DD-RSH-CAM run on monoclinic CuAlTeSe (space group Cc, no. 9), selenium-site vacancy finished: (+2/0) charge transition level above the VBM = 0.62 eV, (+2/0) charge transition level below the CBM = 2.10 eV, (0/-1) charge transition level above the VBM = 1.37 eV, (0/-1) charge transition level below the CBM = 1.35 eV, (-1/-2) charge transition level above the VBM = 1.94 eV, (-1/-2) charge transition level below the CBM = 0.78 eV
r²SCAN with HSE06 band edges run on hexagonal Sr4Nb2O9 (space group P63/m, no. 176), substitutional chlorine on the oxygen site, lattice site 12i, frac. coords [0.08, 0.35, 0.6] finished: unpaired electron number in the q = +1 state = 0.00, unpaired electron number in the q = 0 state = 1, unpaired electron number in the q = -1 state = 0.00
r²SCAN with HSE06 band edges run on tetragonal Ba3Sn2O7 (space group I4/mmm, no. 139), substitutional aluminum on the tin site (remark: further charges may be stable) finished: photoluminescence linewidth at 300 K for recombination of a conduction-band electron with the defect in charge state 0 = 0.57 eV
r²SCAN with HSE06 band edges run on AlVO4 (space group C2/m), Ni on V's site, in the growth that favours it most (remark: further charges may be stable) finished: defect formation energy E^f for a mid-gap Fermi level = 4.09 eV
hybrid DFT (HSE06) run on (001) orthorhombic YRhO3 surface (space group Pnma, no. 62), outermost layer 2 O, subsurface O, from the bulk band edges finished: conduction band minimum below the vacuum level = 3.13 eV
r²SCAN with HSE06 band edges run on MgHfN2 (space group I41/amd), Al on Mg's site finished: (+1/0) charge transition level above the VBM = 1.78 eV, (+1/0) charge transition level below the CBM = 0.00 eV
r²SCAN+rVV10 run on monoclinic NiCoTe4 (space group C2/m, no. 12) finished: DOS at the Fermi level (SOC included) = 0.33 per eV per atom
r²SCAN+rVV10 with HSE06 band edges run on CuHg2AlSe4 (space group I-4), Cu on Al's site, in the growth that favours it most (remark: further charges may be stable) finished: formation energy at the VBM for charge state -1 = 0.87 eV, formation energy at the VBM for charge state -2 = 1.84 eV
r²SCAN with HSE06 band edges run on ilmenite-type MgGeO3 (space group R-3, no. 148), substitutional chlorine on the oxygen site (remark: further charges may be stable) finished: unpaired electron number in the q = +1 state = 0.00, unpaired electron number in the q = 0 state = 1
DFT (r2SCAN) run on (10-11) rhombohedral Mo3N2 surface (space group R-3m, no. 166), outermost layer N, subsurface Mo finished: specific surface energy = 2.65 J m⁻²
r²SCAN+rVV10 run on Mg2Cd2TeSe3 (space group C2), (001) surface, ending in half a plane of Cd over Se, from the bulk band edges finished: E_vac − E_VBM = 6.40 eV
hybrid DFT (HSE06) run on (001) orthorhombic Li5NBr2 surface (space group Immm, no. 71), outermost layer Br, subsurface 2 Li, from the bulk band edges finished: E_vac − E_VBM = 5.37 eV
r²SCAN with HSE06 band edges run on orthorhombic YVO4 (space group Cmcm, no. 63), substitutional chlorine on the oxygen site, frac. coords [0, 0.26, 0.06], Wyckoff symbol 8f (remark: further charges may be stable) finished: luminescence band width at 300 K for capture of a hole by the defect with charge 0 = 0.74 eV
RPA+ on r²SCAN's orbitals run on monoclinic ZrO2, Ar_{i} diffusion, q = 0 (remark: this method missed its lab check) finished: diffusion barrier in the (1 0 0) plane = 2.46 eV
r²SCAN+rVV10 run on (100) orthorhombic SnBrCl surface (space group Pnma, no. 62), outermost layer Cl, subsurface Sn finished: shift of the outer Cl atoms toward the vacuum, relative to the slab midplane = 0.07 angstrom
hybrid DFT (HSE06) run on GeSeS (space group P21/c), (100) surface, ending in SeS over Ge, from the bulk band edges finished: E_vac − E_VBM = 6.53 eV
hybrid DFT (HSE06) run on SrBiMnFeO6 (space group R3), (11-20) surface, ending in 2 O over O, from the bulk band edges finished: E_vac − E_VBM = 7.02 eV
DFT (r2SCAN) run on (01-12) rhombohedral B6O surface (space group R-3m, no. 166), outermost layer B, subsurface 2 B finished: shift of the outer B atoms toward the vacuum, relative to the slab midplane = -0.13 angstrom
DFT (r2SCAN) run on (103) tetragonal LaMgPdGe2 surface (space group I-4m2, no. 119), outermost layer Pd, subsurface Ge finished: work function = 3.89 eV
hybrid DFT (HSE06) run on orthorhombic PbIBr (space group Pnma, no. 62), substitutional selenium on the bromine site finished: (+3/+1) charge transition level above the VBM = 0.67 eV, (+3/+1) charge transition level below the CBM = 2.59 eV, (+1/-1) charge transition level above the VBM = 0.98 eV, (+1/-1) charge transition level below the CBM = 2.28 eV
r²SCAN with HSE06 band edges run on rhombohedral MgZrN2 (space group R-3m, no. 166), nitrogen-site vacancy (remark: further charges may be stable) finished: unpaired electron number in the q = +3 state = 0.00, unpaired electron number in the q = +2 state = 1, unpaired electron number in the q = +1 state = 0.00
DFT (r2SCAN) run on Gd2O3 (space group Ia-3) finished: net spin moment = 0.00 μ_B/atom
hybrid DFT (HSE06) run on pseudobrookite-type MgTi2O5, substitutional aluminum on the titanium site finished: (+2/+1) charge transition level above the VBM = 0.75 eV, (+2/+1) charge transition level below the CBM = 3.74 eV, (+1/-1) charge transition level above the VBM = 1.42 eV, (+1/-1) charge transition level below the CBM = 3.06 eV
r²SCAN with HSE06 band edges run on zircon-type YPO4, substitutional nickel on the yttrium site finished: unpaired electron number in the q = +1 state = 2, unpaired electron number in the q = -1 state = 2, unpaired electron number in the q = -2 state = 1, unpaired electron number in the q = -3 state = 0.00